formula, case, method, remark, energy with respect to 0.75 SrTiO3 + 0.25 CaTiO3 in their perovskite phases [meV per formula unit]
(110) superlattice composed of the perovskites SrTiO3 and CaTiO3, "repeating sequence of 3 then 1 cation planes, unstressed cell", HSE06 on r2SCAN+rVV10 geometries, not checked against measurements, 43.6